Simulation summary

| Formula | Space group | System | Functional | Remark | Result |
|---|---|---|---|---|---|
| AgSn2Sb3 | Cc | neutral Sn vacancy (site 1 of 2), 36-atom cell, from the pure elements | MACE-MPA-0 (machine-learned potential) | doubtful: a label or description may not fit the structure that was computed | defect formation enthalpy ΔHf 0.54 eV |
| AuAsO₄ | C2/c, #15 | - | r²SCAN+D3(BJ) | - | formation energy per atom -0.83 eV/atom |
| RhGaO₄(1 1 0) surface | I4₁md, #109 | thickness t = 11.2 Å | HISS | doubtful | calculated minimum direct band gap 0.474 eV |
| Cr₄Fe | C2/m, #12 | - | MACE-MPA-0 (machine-learned potential) | - | lowest Γ-point phonon frequency excluding acoustic modes (imaginary reported as negative) 155.7 cm⁻¹ |
| K₂NaUCl₆ | Fm3̄m, #225 | - | DFT (PBEsol) | doubtful | calculated band gap 0.20 eV |
| Mg₄BC | P3m1, #156 | - | DFT (PBEsol) | - | transverse acoustic velocity vT in polycrystalline form 4.411 km s⁻¹; Debye temperature derived from elastic moduli 594.7 K |
| RuRh₂Ga₃(1 1 0) surface | P4/mmm, #123 | thickness t = 8.5 Å | HSE06 hybrid DFT | - | calculated band gap 0.00 eV |
| CuBSe₂(0 1 0) surface | Pna2₁, #33 | thickness t = 11.0 Å | HSE06 hybrid DFT | - | calculated minimum direct band gap 2.865 eV |
| 4H-Ag | P63/mmc | Si substituting for Ag (site 1 of 2), 1 in 36 | HSE06 hybrid DFT | - | DOS within ~0.4 eV of EF 0.236 states/eV per atom |
| LaIrRhSnP(1 0 0) surface | P4/nmm, #129 | thickness t = 4.1 Å | HSE12 | - | work function Φ 4.05 eV |
| PtAl4Si | R-3m | - | r2SCAN meta-GGA | - | formation energy per atom -0.49 eV/atom |
| CdZn5S4Te2 | P3m1 | neutral Te-on-Zn antisite (site 4 of 5), 36-atom cell | r2SCAN meta-GGA | - | calculated width of the largest electronic gap close to EF 0.640 eV; calculated ε(lowest unoccupied) − ε(highest occupied) 0.640 eV |
| Pt3Si | Pnma | (001) surface, 8.3 Å film | r2SCAN meta-GGA | - | DOS within ~0.2 eV of EF 0.575 states/eV per atom |
| Co₃Pt₂Cu₃ | Pmmm, #47 | V_Pt⁰ defect (next to 4 Co and 8 Cu), cell size N_atoms = 32 | r2SCAN meta-GGA | - | DOS within ~0.4 eV of EF 0.548 states/eV per atom; DOS spin polarization near EF -53.83 %; total magnetic moment per cell 26.17 Bohr magnetons; maximum local spin moment 2.063 Bohr magnetons |
| CaTiIr2Ge | I-4m2 | (100) surface, 8.1 Å film | HSE06 hybrid DFT | doubtful: it includes the strain energy of another functional's geometry | surface energy per unit area 1.46 J/m2 |
| PdCu₄In | F4̄3m, #216 | Zn_Cu defect, substitution level 1/16 | DFT-LDA | - | DOS within ~0.4 eV of EF 0.353 states/eV per atom |
| In2Te5(II) | C2/c | sheet, 2 layers | vdW-DF-cx | - | calculated band gap 0.84 eV |
| BaIrAs₂(0 0 1) surface | Cmcm, #63 | thickness t = 9.0 Å | r2SCAN meta-GGA | - | surface energy per unit area 0.67 J/m2 |
| Sr₂Ag₄ZnSn₃ | P4̄m2, #115 | V_Ag⁰ defect (site 3 of 3), relative to the pure elements, supercell of 30 atoms | r2SCAN meta-GGA | - | defect formation enthalpy ΔHf 0.39 eV |
| LaSc₅Rh₄(1 0 1) surface | P4/mmm, #123 | thickness t = 12.6 Å | optB88-vdW | doubtful: it includes the strain energy of another functional's geometry | surface energy per unit area 1.80 J/m2 |
| La₄YCu₅(1 1 0) surface | P4/mmm, #123 | thickness t = 7.5 Å | HSEsol | doubtful: it includes the strain energy of another functional's geometry | surface energy per unit area 0.98 J/m2 |
| Ag₄SiSe₄ | Cm, #8 | - | HISS | - | calculated band gap 1.30 eV |
| ZrNi₂Ge₃ | I4/mmm, #139 | As_Ge defect (5-fold site), substitution level 1/12 | DFT (PBEsol) | - | ΔE_sub -0.33 eV |
| Sr₃Mg₂Au₄Ga₂ | P3̄m1, #164 | V_Sr⁰ defect (next to 6 Au and 6 Ga), relative to the pure elements, supercell of 44 atoms | HSE06 hybrid DFT | doubtful: it includes the strain energy of another functional's geometry | defect formation enthalpy ΔHf 2.99 eV |
| YPdGa₂Al₄ | P4/mmm, #123 | Yᵢ⁰ defect, relative to the pure elements, supercell of 32 atoms | DFT (PBEsol) | - | defect formation enthalpy ΔHf 2.32 eV |
| NaHClBr | Cm, #8 | - | PBEsol+D3(BJ) | - | calculated minimum direct band gap 4.515 eV |
| Au₂GeSb(1 0 0) surface | Pmmn, #59 | thickness t = 12.5 Å | r2SCAN meta-GGA | - | work function Φ 4.58 eV |
| NbTe₅ | Cmcm, #63 | V_Te⁰ defect (6-fold site), cell size N_atoms = 36 | r²SCAN+rVV10 | - | DOS within ~0.4 eV of EF 0.375 states/eV per atom |
| Au₂CuZrTe₄ | Fmm2, #42 | - | HSE06 hybrid DFT | doubtful: the cells may differ in a second way, such as a distortion that only some of them made, so their differences needn't come from the stated change | DOS within ~0.4 eV of EF 0.448 states/eV per atom |
| Ta₇Nb₅ | Cmmm, #65 | Ti_Nb defect (site 3 of 3), substitution level 1/10 | r2SCAN meta-GGA | - | DOS within ~0.4 eV of EF 1.344 states/eV per atom |
| Sn₂SiGeS₄Se₄ | P1, #1 | - | HSE06+D3 | - | conduction-band effective mass 0.49 m₀ |
| Pd6AuCu2Sn3 | Pmmm | - | rev-vdW-DF2 | - | DOS within ~0.4 eV of EF 0.448 states/eV per atom |